{"formula": "orthorhombic PdSi", "sg": "Pnma", "case": "freestanding (010) thin film (t = 0.52 nm), conduction along [001] at 300 K, 3 atomic planes thick", "xc": "PBEsol + non-self-consistent spin-orbit coupling on rescaled r2SCAN geometries", "remark": "not checked against measurements", "ballistic conductance normalised to width [G₀/nm]": 3.39, "ballistic conductance per unit cross-sectional area [×10¹⁵ S/m²]": 0.510, "specific ballistic conductance (G/A) divided by its bulk value": 1.10, "bulk-normalized conductivity (CRTA, same τ as bulk)": 0.746}
{"formula": "orthorhombic RhSi", "sg": "Pnma", "case": "freestanding (001) thin film (t = 1.28 nm), 16 atomic layers thick, terminated on each side by Si 0.93 Å above the next Rh plane before relaxation, current in the [100] direction at 300 K", "xc": "r²SCAN", "remark": "not checked against measurements", "ballistic conductance normalised to width [G₀/nm]": 2.78, "ballistic conductance per unit cross-sectional area [×10¹⁵ S/m²]": 0.169, "specific ballistic conductance (G/A) divided by its bulk value": 1.44, "bulk-normalized conductivity (CRTA, same τ as bulk)": 1.60}
{"formula": "tetragonal Al3Hf", "sg": "I4/mmm", "case": "freestanding (112) thin film (t = 0.94 nm), TiAl3-type structure, 4 atomic layers, 300 K, conduction along [1-10]", "xc": "PBEsol on rescaled r2SCAN geometries", "remark": "not checked against measurements", "ballistic conductance normalised to width [G₀/nm]": 4.30, "ballistic conductance per unit cross-sectional area [×10¹⁵ S/m²]": 0.355, "specific ballistic conductance (G/A) divided by its bulk value": 0.768, "bulk-normalized conductivity (CRTA, same τ as bulk)": 0.385}
{"formula": "orthorhombic TiSi", "sg": "Pnma", "case": "freestanding (100) thin film (t = 1.95 nm), 24 atomic layers thick, terminated on each side by Ti 0.86 Å above the next Si plane before relaxation, current in the [010] direction at 300 K", "xc": "r²SCAN", "remark": "not checked against measurements; very sensitive to the Fermi level", "ballistic conductance normalised to width [G₀/nm]": 4.85, "ballistic conductance per unit cross-sectional area [×10¹⁵ S/m²]": 0.192, "specific ballistic conductance (G/A) divided by its bulk value": 0.765, "bulk-normalized conductivity (CRTA, same τ as bulk)": 0.440}
{"formula": "hexagonal Ru", "sg": "P63/mmc", "case": "freestanding (0001) thin film (t = 2.99 nm), slab of 14 atomic layers, ordered F adlayer (7.9 atoms/nm²) on the top surface, 300 K, transport along [1-100]", "xc": "RPBE on rescaled r2SCAN geometries", "remark": "not checked against measurements", "ballistic conductance normalised to width [G₀/nm]": 53.2, "ballistic conductance per unit cross-sectional area [×10¹⁵ S/m²]": 1.37, "specific ballistic conductance (G/A) divided by its bulk value": 0.989, "bulk-normalized conductivity (CRTA, same τ as bulk)": 0.814, "fraction of the adsorbate-free film's ballistic conductance along the same lattice direction": 0.944}
{"formula": "Co", "sg": "P63/mmc", "case": "free-standing 1.19 nm thick (0001) film, 6 atomic layers, with 9.6 F atoms/nm² adsorbed in an ordered layer on the top face, 300 K, current along [1-100]", "xc": "GGA-PBEsol", "remark": "not checked against measurements", "Sharvin conductance per unit width with EF shifted by -0.2 eV [G₀/nm]": 14.1, "Sharvin conductance per unit width with EF shifted by -0.1 eV [G₀/nm]": 15.0, "Sharvin conductance per unit width with EF shifted by +0.1 eV [G₀/nm]": 16.2, "Sharvin conductance per unit width with EF shifted by +0.2 eV [G₀/nm]": 17.1}
{"formula": "cubic Pt", "sg": "Fm-3m", "case": "freestanding (111) thin film (t = 0.68 nm), slab of 3 atomic layers, ordered Cl adlayer (7.5 atoms/nm²) on the top surface, 300 K, transport along [1-21]", "xc": "PBEsol + non-self-consistent spin-orbit coupling", "remark": "not checked against measurements; the adsorbed atoms are so close that they probably repel and overlap", "ballistic conductance normalised to width [G₀/nm]": 12.4, "ballistic conductance per unit cross-sectional area [×10¹⁵ S/m²]": 1.41, "specific ballistic conductance (G/A) divided by its bulk value": 0.797, "bulk-normalized conductivity (CRTA, same τ as bulk)": 0.700, "fraction of the adsorbate-free film's ballistic conductance along the same lattice direction": 0.908}
{"formula": "cubic OsSi", "sg": "Pm-3m", "case": "freestanding (100) thin film (t = 0.73 nm), conduction along [011] at 300 K, 5 layers of atoms, each face ending in silicon", "xc": "PBEsol + non-self-consistent spin-orbit coupling on rescaled r2SCAN geometries", "remark": "not checked against measurements; a lower magnetic state may have been missed; functionals differ widely on its moments", "ballistic conductance normalised to width [G₀/nm]": 7.88, "ballistic conductance per unit cross-sectional area [×10¹⁵ S/m²]": 0.831, "specific ballistic conductance (G/A) divided by its bulk value": 2.43, "bulk-normalized conductivity (CRTA, same τ as bulk)": 0.940}
{"formula": "tetragonal CuAl2", "sg": "I4/mcm", "case": "freestanding (101) thin film (t = 0.75 nm), conduction along [010] at 300 K, slab of 12 atomic layers cleaved to leave Al 0.34 Å above the underlying Cu plane on each face, ordered array of 4.3 Cl adatoms per nm² on the upper face", "xc": "r²SCAN", "remark": "not checked against measurements", "Sharvin conductance per unit width with EF shifted by -0.2 eV [G₀/nm]": 5.43, "Sharvin conductance per unit width with EF shifted by -0.1 eV [G₀/nm]": 5.62, "Sharvin conductance per unit width with EF shifted by +0.1 eV [G₀/nm]": 6.28, "Sharvin conductance per unit width with EF shifted by +0.2 eV [G₀/nm]": 5.61}
{"formula": "Mo3Si", "sg": "Pm-3n", "case": "free-standing 1.41 nm thick (100) film, 11 atomic layers, both faces Mo/Si-terminated, 300 K, current along the less conductive in-plane <100> axis", "xc": "RPBE on rescaled r2SCAN geometries", "remark": "not checked against measurements", "Sharvin conductance per unit width with EF shifted by -0.2 eV [G₀/nm]": 11.0, "Sharvin conductance per unit width with EF shifted by -0.1 eV [G₀/nm]": 12.5, "Sharvin conductance per unit width with EF shifted by +0.1 eV [G₀/nm]": 13.0, "Sharvin conductance per unit width with EF shifted by +0.2 eV [G₀/nm]": 12.9}
{"formula": "trigonal Ni2Al3", "sg": "P-3m1", "case": "freestanding (10-10) thin film (t = 1.11 nm), conduction along [1-210] at 300 K, 10 layers of atoms, each face ending in aluminum", "xc": "PBEsol on rescaled r2SCAN geometries", "remark": "not checked against measurements", "ballistic conductance normalised to width [G₀/nm]": 6.95, "ballistic conductance per unit cross-sectional area [×10¹⁵ S/m²]": 0.486, "specific ballistic conductance (G/A) divided by its bulk value": 0.815, "bulk-normalized conductivity (CRTA, same τ as bulk)": 0.748}
{"formula": "tetragonal Os2Al3", "sg": "I4/mmm", "case": "freestanding (001) thin film (t = 1.42 nm), 10 atomic layers thick, terminated on each side by Al 1.26 Å above the next Os plane before relaxation, current in the [110] direction at 300 K", "xc": "r²SCAN", "remark": "not checked against measurements", "Sharvin conductance per unit width with EF shifted by -0.2 eV [G₀/nm]": 11.2, "Sharvin conductance per unit width with EF shifted by -0.1 eV [G₀/nm]": 10.1, "Sharvin conductance per unit width with EF shifted by +0.1 eV [G₀/nm]": 8.27, "Sharvin conductance per unit width with EF shifted by +0.2 eV [G₀/nm]": 7.79}
{"formula": "tetragonal Ta2Si", "sg": "I4/mcm", "case": "freestanding (110) thin film (t = 1.16 nm), 11 atomic layers thick, terminated on each side by Ta 0.75 Å above the next Si plane before relaxation, current in the [001] direction at 300 K", "xc": "RPBE on rescaled r2SCAN geometries", "remark": "not checked against measurements", "Sharvin conductance per unit width with EF shifted by -0.2 eV [G₀/nm]": 8.86, "Sharvin conductance per unit width with EF shifted by -0.1 eV [G₀/nm]": 9.77, "Sharvin conductance per unit width with EF shifted by +0.1 eV [G₀/nm]": 9.81, "Sharvin conductance per unit width with EF shifted by +0.2 eV [G₀/nm]": 9.12}
{"formula": "cubic Rh", "sg": "Fm-3m", "case": "freestanding (111) thin film (t = 3.08 nm), slab of 14 atomic layers, ordered H adlayer (8 atoms/nm²) on the top surface, 300 K, transport along [1-21]", "xc": "RPBE on rescaled r2SCAN geometries", "remark": "not checked against measurements; functionals differ widely on its moments", "ballistic conductance normalised to width [G₀/nm]": 66.8, "ballistic conductance per unit cross-sectional area [×10¹⁵ S/m²]": 1.66, "specific ballistic conductance (G/A) divided by its bulk value": 0.736, "bulk-normalized conductivity (CRTA, same τ as bulk)": 0.571, "fraction of the adsorbate-free film's ballistic conductance along the same lattice direction": 0.950}
{"formula": "hexagonal TaN", "sg": "P-6m2", "case": "freestanding (0001) thin film (t = 1.3 nm), 9 atomic layers thick, Ta-terminated top and bottom, top side covered with 6.7 ordered Cl adatoms per nm², current in the [11-20] direction at 300 K", "xc": "r²SCAN", "remark": "not checked against measurements; a slightly lower magnetic state may exist; the adsorbed atoms are so close that they probably repel and overlap", "Sharvin conductance per unit width with EF shifted by -0.2 eV [G₀/nm]": 7.19, "Sharvin conductance per unit width with EF shifted by -0.1 eV [G₀/nm]": 6.08, "Sharvin conductance per unit width with EF shifted by +0.1 eV [G₀/nm]": 3.77, "Sharvin conductance per unit width with EF shifted by +0.2 eV [G₀/nm]": 3.25}
{"formula": "tetragonal Pt2Si", "sg": "I4/mmm", "case": "freestanding (112) thin film (t = 0.81 nm), conduction along [1-10] at 300 K, 4 atomic planes thick", "xc": "PBEsol + non-self-consistent spin-orbit coupling on rescaled r2SCAN geometries", "remark": "not checked against measurements", "Sharvin conductance per unit width with EF shifted by -0.2 eV [G₀/nm]": 4.97, "Sharvin conductance per unit width with EF shifted by -0.1 eV [G₀/nm]": 5.48, "Sharvin conductance per unit width with EF shifted by +0.1 eV [G₀/nm]": 4.87, "Sharvin conductance per unit width with EF shifted by +0.2 eV [G₀/nm]": 5.27}
{"formula": "orthorhombic TiSi2", "sg": "Cmcm", "case": "freestanding (110) thin film (t = 1.82 nm), atomic layers: 32, termination: Si on both faces, as-cut spacing to next Si layer: 0.40 Å, temperature: 300 K, transport direction: [1-10]", "xc": "RPBE on rescaled r2SCAN geometries", "remark": "not checked against measurements", "Sharvin conductance per unit width with EF shifted by -0.2 eV [G₀/nm]": 3.70, "Sharvin conductance per unit width with EF shifted by -0.1 eV [G₀/nm]": 3.81, "Sharvin conductance per unit width with EF shifted by +0.1 eV [G₀/nm]": 5.47, "Sharvin conductance per unit width with EF shifted by +0.2 eV [G₀/nm]": 5.70}
{"formula": "cubic RhAl", "sg": "Pm-3m", "case": "freestanding (111) thin film (t = 0.43 nm), conduction along [10-1] at 300 K, 5 layers of atoms, each face ending in aluminum", "xc": "r²SCAN", "remark": "not checked against measurements", "ballistic conductance normalised to width [G₀/nm]": 3.21, "ballistic conductance per unit cross-sectional area [×10¹⁵ S/m²]": 0.579, "specific ballistic conductance (G/A) divided by its bulk value": 1.41, "bulk-normalized conductivity (CRTA, same τ as bulk)": 0.850}
{"formula": "tetragonal MoSi2", "sg": "I4/mmm", "case": "freestanding (101) thin film (t = 1.19 nm), conduction along [010] at 300 K, slab of 12 atomic layers cleaved to leave Si 0.99 Å above the underlying Mo plane on each face, ordered array of 7.4 H adatoms per nm² on the upper face", "xc": "RPBE on rescaled r2SCAN geometries", "remark": "not checked against measurements", "ballistic conductance normalised to width [G₀/nm]": 4.97, "ballistic conductance per unit cross-sectional area [×10¹⁵ S/m²]": 0.322, "specific ballistic conductance (G/A) divided by its bulk value": 2.89, "bulk-normalized conductivity (CRTA, same τ as bulk)": 1.86, "fraction of the adsorbate-free film's ballistic conductance along the same lattice direction": 0.663}
{"formula": "tetragonal NbAs", "sg": "I41md", "case": "freestanding (100) thin film (t = 0.69 nm), slab of 4 atomic layers, ordered O adlayer (2.4 atoms/nm²) on the top surface, 300 K, transport along [001]", "xc": "PBEsol on rescaled r2SCAN geometries", "remark": "not checked against measurements; a slightly lower magnetic state may exist", "Sharvin conductance per unit width with EF shifted by -0.2 eV [G₀/nm]": 1.13, "Sharvin conductance per unit width with EF shifted by -0.1 eV [G₀/nm]": 1.01, "Sharvin conductance per unit width with EF shifted by +0.1 eV [G₀/nm]": 1.45, "Sharvin conductance per unit width with EF shifted by +0.2 eV [G₀/nm]": 1.84}
{"formula": "Au", "sg": "Fm-3m", "case": "free-standing 1.19 nm thick (111) film, 5 atomic layers, with 6.8 F atoms/nm² adsorbed in an ordered layer on the top face, 300 K, current along [1-21]", "xc": "RPBE on rescaled r2SCAN geometries", "remark": "not checked against measurements", "Sharvin conductance per unit width with EF shifted by -0.2 eV [G₀/nm]": 10.5, "Sharvin conductance per unit width with EF shifted by -0.1 eV [G₀/nm]": 10.8, "Sharvin conductance per unit width with EF shifted by +0.1 eV [G₀/nm]": 11.4, "Sharvin conductance per unit width with EF shifted by +0.2 eV [G₀/nm]": 11.2}
{"formula": "tetragonal W2N", "sg": "I41/amd", "case": "freestanding (001) thin film (t = 0.79 nm), 12 atomic layers, both faces W-terminated and cut 0.14 Å above the next N layer, T = 300 K, current along the less conductive in-plane <100> axis", "xc": "RPBE on rescaled r2SCAN geometries", "remark": "not checked against measurements", "Sharvin conductance per unit width with EF shifted by -0.2 eV [G₀/nm]": 6.48, "Sharvin conductance per unit width with EF shifted by -0.1 eV [G₀/nm]": 6.41, "Sharvin conductance per unit width with EF shifted by +0.1 eV [G₀/nm]": 4.27, "Sharvin conductance per unit width with EF shifted by +0.2 eV [G₀/nm]": 4.88}
{"formula": "cubic AuAl2", "sg": "Fm-3m", "case": "freestanding (110) thin film (t = 2.34 nm), conduction along [1-10] at 300 K, 11 atomic planes thick", "xc": "r²SCAN", "remark": "not checked against measurements", "Sharvin conductance per unit width with EF shifted by -0.2 eV [G₀/nm]": 20.0, "Sharvin conductance per unit width with EF shifted by -0.1 eV [G₀/nm]": 19.6, "Sharvin conductance per unit width with EF shifted by +0.1 eV [G₀/nm]": 19.0, "Sharvin conductance per unit width with EF shifted by +0.2 eV [G₀/nm]": 18.9}
{"formula": "hexagonal Re", "sg": "P63/mmc", "case": "freestanding (10-11) thin film (t = 0.63 nm), 6-atomic-layer slab, Re termination on both sides, each cut 0.35 Å above the adjacent layer, 300 K, current ∥ [11-2-3]", "xc": "RPBE on rescaled r2SCAN geometries", "remark": "not checked against measurements", "Sharvin conductance per unit width with EF shifted by -0.2 eV [G₀/nm]": 7.81, "Sharvin conductance per unit width with EF shifted by -0.1 eV [G₀/nm]": 7.27, "Sharvin conductance per unit width with EF shifted by +0.1 eV [G₀/nm]": 7.08, "Sharvin conductance per unit width with EF shifted by +0.2 eV [G₀/nm]": 8.88}
{"formula": "cubic HfN", "sg": "Fm-3m", "case": "freestanding (100) thin film (t = 0.68 nm), conduction along [001] at 300 K, 3 atomic planes thick", "xc": "PBEsol + non-self-consistent spin-orbit coupling on rescaled r2SCAN geometries", "remark": "not checked against measurements", "ballistic conductance normalised to width [G₀/nm]": 7.17, "ballistic conductance per unit cross-sectional area [×10¹⁵ S/m²]": 0.826, "specific ballistic conductance (G/A) divided by its bulk value": 0.787, "bulk-normalized conductivity (CRTA, same τ as bulk)": 0.662}
{"formula": "cubic Ni", "sg": "Fm-3m", "case": "freestanding (111) thin film (t = 1.8 nm), conduction along [10-1] at 300 K, 9 atomic planes thick", "xc": "r2SCAN on rescaled PBEsol geometries", "remark": "not checked against measurements", "ballistic conductance normalised to width [G₀/nm]": 35.2, "ballistic conductance per unit cross-sectional area [×10¹⁵ S/m²]": 1.51, "specific ballistic conductance (G/A) divided by its bulk value": 0.890, "bulk-normalized conductivity (CRTA, same τ as bulk)": 0.900, "relative contribution of the majority spin channel to the total ballistic conductance [%]": 37}
{"formula": "cubic OsAl", "sg": "Pm-3m", "case": "freestanding (110) thin film (t = 1.91 nm), conduction along [1-10] at 300 K, 9 atomic planes thick", "xc": "PBEsol + non-self-consistent spin-orbit coupling on rescaled r2SCAN geometries", "remark": "not checked against measurements", "ballistic conductance normalised to width [G₀/nm]": 20.1, "ballistic conductance per unit cross-sectional area [×10¹⁵ S/m²]": 0.818, "specific ballistic conductance (G/A) divided by its bulk value": 0.654, "bulk-normalized conductivity (CRTA, same τ as bulk)": 0.497}
{"formula": "cubic Nb", "sg": "Im-3m", "case": "freestanding (110) thin film (t = 3.99 nm), conduction along [001] at 300 K, 17 atomic planes thick", "xc": "r²SCAN", "remark": "not checked against measurements; a lower magnetic state may have been missed", "Sharvin conductance per unit width with EF shifted by -0.2 eV [G₀/nm]": 97.5, "Sharvin conductance per unit width with EF shifted by -0.1 eV [G₀/nm]": 94.3, "Sharvin conductance per unit width with EF shifted by +0.1 eV [G₀/nm]": 83.8, "Sharvin conductance per unit width with EF shifted by +0.2 eV [G₀/nm]": 78.1}
{"formula": "Al3Zr", "sg": "I4/mmm", "case": "free-standing 1.22 nm thick (101) film, D023 structure, 25 atomic layers, both faces Al-terminated and cut 0.49 Å above the next Al layer, 300 K, current along [010]", "xc": "r²SCAN", "remark": "not checked against measurements", "ballistic conductance normalised to width [G₀/nm]": 6.16, "ballistic conductance per unit cross-sectional area [×10¹⁵ S/m²]": 0.392, "specific ballistic conductance (G/A) divided by its bulk value": 0.900, "bulk-normalized conductivity (CRTA, same τ as bulk)": 0.370}
{"formula": "trigonal Ta2N", "sg": "P-3m1", "case": "freestanding (10-10) thin film (t = 1.24 nm), atomic layers: 14, termination: Ta on both faces, as-cut spacing to next Ta layer: 0.89 Å, temperature: 300 K, transport direction: [0001]", "xc": "PBEsol on rescaled r2SCAN geometries", "remark": "not checked against measurements; functionals differ widely on its moments", "ballistic conductance normalised to width [G₀/nm]": 11.9, "ballistic conductance per unit cross-sectional area [×10¹⁵ S/m²]": 0.743, "specific ballistic conductance (G/A) divided by its bulk value": 0.815, "bulk-normalized conductivity (CRTA, same τ as bulk)": 0.366}
{"formula": "hexagonal Os", "sg": "P63/mmc", "case": "freestanding (0001) thin film (t = 0.65 nm), slab of 3 atomic layers, ordered O adlayer (7.7 atoms/nm²) on the top surface, 300 K, transport along [11-20]", "xc": "PBEsol on rescaled r2SCAN geometries", "remark": "not checked against measurements", "ballistic conductance normalised to width [G₀/nm]": 7.96, "ballistic conductance per unit cross-sectional area [×10¹⁵ S/m²]": 0.955, "specific ballistic conductance (G/A) divided by its bulk value": 0.804, "bulk-normalized conductivity (CRTA, same τ as bulk)": 0.460, "fraction of the adsorbate-free film's ballistic conductance along the same lattice direction": 0.634}
{"formula": "orthorhombic HfSi2", "sg": "Cmcm", "case": "freestanding (001) thin film (t = 0.55 nm), conduction along [100] at 300 K, 3 atomic planes thick", "xc": "PBEsol + non-self-consistent spin-orbit coupling on rescaled r2SCAN geometries", "remark": "not checked against measurements", "Sharvin conductance per unit width with EF shifted by -0.2 eV [G₀/nm]": 4.70, "Sharvin conductance per unit width with EF shifted by -0.1 eV [G₀/nm]": 5.02, "Sharvin conductance per unit width with EF shifted by +0.1 eV [G₀/nm]": 4.97, "Sharvin conductance per unit width with EF shifted by +0.2 eV [G₀/nm]": 5.07}